r2SCAN run on Sc10B2Cl15 (P-1) finished: electrons per atom (filled shells, Sc 3d) = 1.7, band centre from the Fermi level (filled shells, Sc 3d) = -3.04 eV, electrons per atom (filled shells, B 2p) = 2.8, band centre from the Fermi level (filled shells, B 2p) = -1.90 eV, electrons per atom (filled shells, Cl 3p) = 5.5, band centre from the Fermi level (filled shells, Cl 3p) = -5.90 eV
r2SCAN run on In₄Ag₄Ba₃ (C2/m) finished: electrons per atom (filled shells, In 5p) = 2.7, band centre from the Fermi level (filled shells, In 5p) = -1.74 eV
r2SCAN run on HfRhGe (P-62m) finished: electrons per atom (filled shells, Hf 5d) = 3.0, band centre from the Fermi level (filled shells, Hf 5d) = -2.94 eV, electrons per atom (filled shells, Rh 4d) = 8.3, band centre from the Fermi level (filled shells, Rh 4d) = -3.14 eV, electrons per atom (filled shells, Ge 4s) = 1.3, band centre from the Fermi level (filled shells, Ge 4s) = -9.89 eV
r2SCAN run on Th2Mn12P7 (P-6) finished: electrons per atom (filled shells, Th 6d) = 3.1, band centre from the Fermi level (filled shells, Th 6d) = -3.46 eV, electrons per atom (filled shells, Th 5f) = 0.7, band centre from the Fermi level (filled shells, Th 5f) = -2.10 eV, electrons per atom (filled shells, Mn 3d) = 5.8, band centre from the Fermi level (filled shells, Mn 3d) = -2.72 eV
r2SCAN+rVV10 run on C₄H₄BrN₂NaO₃ (C2/c) finished: electrons per atom (filled shells, C 2p) = 2.1, band centre from the valence band top (filled shells, C 2p) = -6.43 eV, electrons per atom (filled shells, O 2p) = 4.7, band centre from the valence band top (filled shells, O 2p) = -3.61 eV, electrons per atom (filled shells, N 2p) = 3.9, band centre from the valence band top (filled shells, N 2p) = -6.52 eV
r2SCAN run on Ga₄Pt₂Y₃ (C2/m) finished: electrons per atom (filled shells, Ga 4p) = 2.3, band centre from the Fermi level (filled shells, Ga 4p) = -2.72 eV
r2SCAN run on Cu3Al2 (R-3m) finished: electrons per atom (filled shells, Cu 3d) = 9.7, band centre from the Fermi level (filled shells, Cu 3d) = -4.05 eV, electrons per atom (filled shells, Al 3p) = 2.7, band centre from the Fermi level (filled shells, Al 3p) = -4.54 eV
r2SCAN+rVV10 run on C₂₄H₂₀O₄PRe (I4̄) finished: electrons per atom (filled shells, P 3p) = 2.2, band centre from the valence band top (filled shells, P 3p) = -4.89 eV, electrons per atom (filled shells, O 2p) = 4.7, band centre from the valence band top (filled shells, O 2p) = -1.73 eV
r2SCAN run on Mg2Ni2Ga3 (C2/m) finished: electrons per atom (filled shells, Ni 3d) = 9.0, band centre from the Fermi level (filled shells, Ni 3d) = -2.11 eV, electrons per atom (filled shells, Ga 4s) = 1.2, band centre from the Fermi level (filled shells, Ga 4s) = -6.85 eV, electrons per atom (filled shells, Ga 4p) = 2.7, band centre from the Fermi level (filled shells, Ga 4p) = -3.68 eV
r2SCAN run on Pd₂SrF₈ (C2/m) finished: electrons per atom (filled shells, Pd 4d) = 7.9, band centre from the valence band top (filled shells, Pd 4d) = -2.44 eV, electrons per atom (filled shells, F 2p) = 5.6, band centre from the valence band top (filled shells, F 2p) = -3.01 eV
r2SCAN+U run on NpY₃Rb₃O₈ (R3̄m) finished: electrons per atom (filled shells, Rb 4p) = 5.9, band centre from the valence band top (filled shells, Rb 4p) = -11.68 eV, electrons per atom (filled shells, Y 4d) = 1.2, band centre from the valence band top (filled shells, Y 4d) = -3.49 eV, electrons per atom (filled shells, Np 6d) = 1.5, band centre from the valence band top (filled shells, Np 6d) = -3.92 eV
r2SCAN run on CoFe₄ (I4/m) finished: electrons per atom (filled shells, Fe 3d) = 6.8, band centre from the Fermi level (filled shells, Fe 3d) = -2.50 eV, electrons per atom (filled shells, Co 3d) = 7.8, band centre from the Fermi level (filled shells, Co 3d) = -2.59 eV